* α-cristobalite SiO$_{2}$(101) with a single-silanol density of 4.9 nm⁻², band of the O-H stretch of weakly hydrogen-bonded OH bonded to Si and Zn (one mode per cell) at the reacting site before the step Zn-O-H* + HfCl4 → Zn-O-HfCl3* + HCl (earlier: ZnMe2 binds at O-H and loses Me as CH4, then H2O replaces the grafted group's Me with OH, releasing CH4), 1.6 nm² cell: rev-vdW-DF2 (remark: such values missed their lab check in r2SCAN+rVV10) harmonic wavenumber 3527 cm-1